Simulation summary

Crystal & Symmetry & System & Method & Remark & Result \\
\hline
the gas-phase dissociation TaO2(OH) → TaO2 + OH & - & - & CCSD(T)//ωB97X-D3(BJ) & not checked against measurements & bond dissociation energy (BDE) at 0 K 4.92 eV \\
Ta$_2$N (tantalum heminitride) & P$\bar{3}$m1, #164 & randomly distributed Ta vacancies, defect-to-lattice-site ratio 12.1:100, corresponding to 18% of the tantalum positions & GGA-PBEsol & - & smallest nearest-neighbour separation between nitrogen atoms 2.78 Å; shortest N–Ta distance 1.89 Å; smallest nearest-neighbour separation between tantalum atoms 2.80 Å \\
C (carbon) & Fd$\bar{3}$m, #227 & B diffusing interstitially, path: the lowest for long-range travel, charge -1 & r2SCAN meta-GGA & this method missed its lab check & migration volume (positive if pressure raises the barrier) -0.6 Å³; lowest slope of migration energy vs. tensile biaxial strain in the (001) plane among hop orientations -254 meV/%; strain derivative of the migration barrier for biaxial strain in the (001) plane (tensile positive), maximum over orientations 236 meV/%; min. dE_m/dε over orientations (uniaxial stress ∥ [110], tensile ε > 0) -152 meV/%; max. dE_m/dε over orientations (uniaxial stress ∥ [110], tensile ε > 0) 198 meV/% \\
reaction NH3* + I* → NH2* + HI* on IrAl(110) & - & - & non-spin-polarized r2SCAN+rVV10//rev-vdW-DF2 in VASP & the same calculation in rev-vdW-DF2 missed its lab check; these minima needn't be the lowest & activation barrier of the forward step, referenced to the local minimum just before the saddle point 1.733 eV; activation energy for the back reaction from the local minimum just after the saddle point 0.104 eV \\
low-density amorphous structure of InGaZnO$_4$ at 5.53 grams per cubic centimetre & - & O atom (neighbours Ga at 1.94 Å (which has 4 O), Zn at 2.04 Å (4 O), In at 2.26 Å (4 O), In at 2.32 Å (6 O); 2.91 Å from the defect) at an O vacancy holding one H (charge +1; as H on metal; the missing O was bonded to 2 In and 1 Zn; nearest metals In at 1.9 Å, In at 2.0 Å, In at 3.2 Å, Zn at 3.4 Å and In at 3.4 Å) & r2SCAN meta-GGA & not checked against measurements; a learned potential made the glass; includes a lasting rearrangement of the glass; without the cell's charged background, about 0.2 eV higher per unit of positive charge; with the core hole its sign may differ & initial-state O 1s binding energy relative to the average for oxygen in the defect-free film 0.12 eV; initial-state chemical shift of the O 1s XPS binding energy from the same atom's defect-free value -0.55 eV \\
non-crystalline In-Ga oxide of metal composition In:Ga = 1:5 & - & Ga atom (neighbours O at 1.84, 1.90, 1.91 and 2.18 Å; nearest metal Ga at 2.69 Å; 1.83 Å from the defect) with the most spin in its sphere at an O vacancy (charge +1; the missing O was bonded to 3 Ga; nearest metals Ga at 1.2 Å, Ga at 1.8 Å, Ga at 3.3 Å, Ga at 3.6 Å and Ga at 3.6 Å) & r2SCAN meta-GGA & a learned potential made the glass; this form is never the stable one in HSE06 & N$_s$↑ − N$_s$↓ in the atom's PAW sphere 0.083 electrons; l = 1 projected spin population in the atom's PAW augmentation sphere 0.067 electrons; d contribution to the atomic spin moment inside the PAW sphere 0.009 electrons \\
α-quartz SiO2(0001) with 9.7 geminal silanols per nm² & - & etch step (*O)Si(OH)3 + H3PO4(g) → *OH + Si(OH)3(OPO(OH)2)(g) (H3PO4 breaking the last Si-O back bond; once the site has reacted with 1 H2O), 1.44 nm² cell & HSE06-D3(BJ)//r2SCAN+rVV10 with a CCSD(T) cluster correction & r2SCAN+rVV10 missed its lab check on barriers; a barrierless path may exist; a higher saddle may lie on the way & barrier height ΔE‡ above the adsorbed pre-reaction complex 1.62 eV; transition-state energy relative to the separated reactants 0.47 eV; ΔE‡_rev (adsorbed products → TS) 1.34 eV; effective barrier (largest energy rise from an earlier to a later state along the pathway, including desorption) 1.72 eV \\
InRh$_2$La$_2$ & P4/mbm, #127 & r2SCAN-relaxed structure & LAK + Boltzmann transport with a constant mean free path & the same calculation in r2SCAN missed its lab check & Hall carrier density at 295 K from the absolute value of the average Hall coefficient 2.66 ×10²² cm⁻³; Hall mobility at 295 K normalized to a 1 nm mean free path 1.01 cm2/V·s \\
CH$_3$NC* → CH$_2$NC* + H* on W(110) & - & - & rev-vdW-DF2 & - & C-H separation at the saddle point for the dissociating bond 1.51 Å; absolute value of the transition-state imaginary frequency, frozen slab 915 1/cm; net adsorbate charge at the transition state from Bader analysis -1.38 e; ZPE correction to E$_a$,fwd -0.15 eV \\
dissociation of adsorbed CHCCHCC into adsorbed CCCHCC and H on the Al/Co-terminated CoAl(110) surface & - & - & RPBE//rev-vdW-DF2 & not checked against measurements & energy of reaction with all species adsorbed separately 0.28 eV \\
a 6-atom Ag cluster on Si(111), with one CH3 on each top Si atom & - & lowest form found, unreacted with the surface & rev-vdW-DF2 & the same calculation in r2SCAN+rVV10 missed its lab check & binding energy per atom relative to isolated adatoms (positive = bound) 1.40 eV; E$_{form}$ per atom (vs. bulk metal) 1.21 eV; average binding energy per atom of the supported cluster, free-atom reference (positive = bound) 1.56 eV; splitting energy into 4-atom + 2-atom adsorbed clusters 2.04 eV; splitting energy into 3-atom + 3-atom adsorbed clusters 3.12 eV \\
O vacancy near the interface of SiO$_2$ on the polar faces of GaN & - & GaN(000$\bar{1}$)/a-SiO$_2$, N face, interface 2, 1.4 Å into a-SiO$_2$, site coordinated by 2 Si & HSE06 hybrid DFT & one site in one model; one charge is only metastable; includes a wider rearrangement of the stack; not converged with the cell's size; this method missed its lab check; includes rebonding & vertical charge transition level above the GaN VBM (charge +1 → +2) 0.74 eV; ionic relaxation energy in charge state +2 after a vertical transition from charge state +1 2.98 eV; ΔQ (+2/+1) 14.9 amu^½ Å \\
1L H-WSTe (Te-W-S, Te side down) on 1L MoSe$_2$ in the AbA CaC configuration & - & anion positions in capital letters, lowest plane first, strained to remove the lattice mismatch & DFT-LDA & not checked against measurements & VB edge position relative to E$_{vac}$ on the upper side -6.027 eV; CB edge position vs. top vacuum level -5.199 eV \\
the reaction Al(CH3CH(CH2)CH3)2* + RhCl(PF3)2* → Al(CH3CH(CH2)CH3)2Cl* + Rh(PF3)2* on Al/Rh-terminated RhAl(110) & - & - & harmonic transition-state theory on optB88-vdW//rev-vdW-DF2 & the same calculation in rev-vdW-DF2 missed its lab check on barriers; no saddle, as the path falls straight to the products & log10 of the forward rate constant in s⁻¹ at 200 °C, per site at unit coverages 11.6; log10 of the forward rate constant in s⁻¹ at 300 °C, per site at unit coverages 11.9; log10 of the forward rate constant in s⁻¹ at 400 °C, per site at unit coverages 12.1 \\
magnesium aluminium oxide spinel & Fd$\bar{3}$m, #227 & Cu incorporated on the Mg sublattice (CuMg) & DD-RSH-CAM & the carriers may be the host's own; a charge may not be stable; a further charge may be stable; this method missed its lab check & most positive stable charge state 3 e \\
clean (100) surface of TiN & - & reaction Mo(MeCp)(CO)2(NO) → Mo(MeCp)(CO)2(NO)* (between the inhibitors; Mo(MeCp)(CO)2(NO) = dicarbonyl(methylcyclopentadienyl)(nitrosyl)molybdenum) at a full inhibitor layer of acetylacetone (enol) (bound by Hacac → C5H7O2* + ½ H2; 3.4 per nm²), less one molecule per cell,, 1.78 nm² periodic slab, gas held at 10 Pa & transition-state theory on rev-vdW-DF2//r2SCAN+rVV10 & not checked against measurements; from a constrained structure, not a true saddle; the top may be a constrained point on the way into the layer; with estimated vibrations & log10 of the first-order rate constant for reaction of the adsorbed species, in s⁻¹, at 250 °C 4.3 \\
3C-SiC (F-43m) with As on 1.56% of the Si sites (7.6×10²⁰ cm⁻³) & - & periodic array of neutral dopants, at the undoped r2SCAN lattice, no spin-orbit coupling & LAK on r2SCAN geometries & the same calculation in HSE06 missed its lab check & calculated carrier-induced bandgap shift at matched electron density (undoped host, uniform neutralising background) -0.025 eV; conductivity effective mass of the undoped host with an equal electron concentration in jellium 0.350 m₀; Drude plasma frequency of the pristine host with the same electron concentration and a uniform compensating background 1.72 eV \\
AlCl3 adsorbed on Al-terminated Al3Ta(110) & - & - & r2SCAN+rVV10//rev-vdW-DF2 & the same calculation in rev-vdW-DF2 missed its lab check on binding energies & harmonic Gibbs free energy of adsorption at 10 Pa and 200 °C -1.17 eV; harmonic Gibbs free energy of adsorption at 10 Pa and 300 °C -0.92 eV; harmonic Gibbs free energy of adsorption at 10 Pa and 400 °C -0.67 eV \\
Mo (molybdenum) & Im$\bar{3}$m, #229 & Ru solute substituting for Mo at the 71° mixed dislocation with Burgers vector 1/2⟨111⟩, b = 1/2⟨111⟩, line direction ⟨111⟩, slip plane (110), defect spacing of 8.1 Å along the line & r2SCAN on PBEsol geometries & this method missed its lab check in other metals & defect–dislocation binding energy, positive for attraction 0.77 eV \\
V_O near an interface of HfO$_2$/SiO$_2$/Si(001) & - & 0.3 Å into the Si from interface 1, the upper (001) face of Si against SiO2, total charge 0, reaction: Si-Si + HF → Si-F + H-Si & HSE06 hybrid DFT & one path at one site in one model; more than one step, with one saddle converged; not checked against measurements & forward barrier height 1.33 eV; activation energy of the reverse reaction 1.73 eV \\
C at the (20-21)[1-210] symmetric tilt grain boundary in hcp Ru & - & one solute atom per 0.72 nm² & GGA-PBEsol & only its sign in r2SCAN was checked against measurements & Rice-Wang change in work of separation per solute atom, solute at its most stable site on either fracture surface (negative if embrittling) -0.78 eV \\
monoclinic HfO2 & P21/c & vacancy of O, on the O site with 4 Hf neighbours at a mean 2.20 Å, net spin 0 μB at charge 0 and 1 μB at charge -1 & HISS & the host also self-traps holes; such values missed their lab check & PL band width W(0 K) for hole capture by the -1 state 0.48 eV \\
gas-phase reaction e + ZrHF$_2$ → ZrHF + F⁺ + 2e & - & - & PBE0-D3(BJ)//ωB97X-D3(BJ) & not checked against measurements & thermochemical threshold at 0 K 24.19 eV \\
Zr adatom on a free-standing 1H-NbS$_2$ monolayer containing a single top-layer S vacancy & - & - & RPBE on rev-vdW-DF2 geometries & not checked against measurements & through-sheet diffusion barrier from above, starting at the landing site 1.53 eV; activation energy for passing through the sheet from below, starting from the landing site 1.88 eV \\
Pt$_3$Lu$_5$ & P6$_3$/mcm, #193 & r2SCAN-relaxed structure & GGA-PBEsol & - & average carrier speed at the Fermi level 2.96 ×10⁵ m/s \\
substitutional S at the Co site 3.8 Å below the Si-terminated CoSi$_2$(111) surface & - & - & rev-vdW-DF2 & this method missed its lab check on pure metals; the thin clean slab is slightly more stable with its upper planes slid & substitutional defect formation energy E$_f$ (μ_S from gas-phase H$_2$S minus H$_2$, μ_Co from the ferromagnetic elemental solid) 1.86 eV \\
Cu$_2$O(100) with 5.6×10¹⁴ cm⁻² bridging OH (copper native oxide model) & - & reaction C6H11* + H2 → C6H12 + H* at a full inhibitor layer of 3-hexyne (bound by hexyne + H* → C6H11*; 2.8 per nm²), surface cell area 1.43 nm² & optB88-vdW//r2SCAN+rVV10 & r2SCAN+rVV10 missed its lab check on layers' densities and losses; a spin crossing wasn't calculated & barrier height measured from the adsorbed state 2.00 eV; transition-state energy relative to the separated reactants 1.93 eV \\
rutile tin(IV) oxide & P4$_2$/mnm, #136 & Si incorporated on the Sn sublattice (SiSn), defect conc. 1E20/cm³, charge 0 & r2SCAN + T-matrix and Boltzmann transport & this method missed its lab check & average mass-only phonon-defect scattering rate at 1.5 THz 0.42 ns⁻¹; average mass-only phonon-defect scattering rate at 2 THz 1.3 ns⁻¹; average mass-only phonon-defect scattering rate at 3 THz 7.4 ns⁻¹; average mass-only phonon-defect scattering rate at 4 THz 27 ns⁻¹; average mass-only phonon-defect scattering rate at 6 THz 58 ns⁻¹; average mass-only phonon-defect scattering rate at 8 THz 39 ns⁻¹ \\
BN (boron nitride) & F$\bar{4}$3m, #216 & Y incorporated on the B sublattice (YB), defect conc. 1E20/cm³, charge 0 & HSE06 (partly with r2SCAN force constants) + T-matrix and Boltzmann transport & the same calculation in r2SCAN missed its lab check; from a small supercell, whose images affect the defect strongly & κ$_{lat}$ at 300 K with the defects modeled as pure mass disorder 363 W/(m K); lattice thermal conductivity κ$_L$ at 300 K including only the force-constant perturbation of the defect 313 W/(m K) \\
an isolated pair of neutral Zr and Tl atoms & - & lowest electronic state found, spin-unrestricted & scalar-relativistic Hartree-Fock & unlike r2SCAN's & N$_α$ − N$_β$ at R = 0.4 Å 5; N$_α$ − N$_β$ at R = 0.8 Å 5; N$_α$ − N$_β$ at R = 0.9 Å 5; N$_α$ − N$_β$ at R = 1 Å 5; N$_α$ − N$_β$ at R = 1.1 Å 5; N$_α$ − N$_β$ at R = 1.2 Å 5 \\
tetragonal germanium oxide & - & Ge vacancy, charge state -4, free-carrier scattering neglected, defect concentration 1 × 10²⁰ cm⁻³ & r2SCAN + T-matrix and Boltzmann transport & this method missed its lab check on dopants that give free carriers; the defect's scattering is probably a little low; the change in the bonds probably reaches beyond the atoms calculated; a lower structure may have been missed; this charge state may not be the stable one & mean defect scattering rate of 1.5 THz phonons 1.5 ns⁻¹; mean defect scattering rate of 2 THz phonons 4.3 ns⁻¹; mean defect scattering rate of 3 THz phonons 23 ns⁻¹; mean defect scattering rate of 4 THz phonons 110 ns⁻¹; mean defect scattering rate of 6 THz phonons 180 ns⁻¹; mean defect scattering rate of 8 THz phonons 220 ns⁻¹ \\
the gas-phase ion-pair formation e⁻ + TiCpMe2 → TiCpMe⁺ + CH3⁻ + e⁻ & - & - & ωB97M-V//ωB97X-D3(BJ) & not checked against measurements & thermochemical threshold at 0 K 8.64 eV \\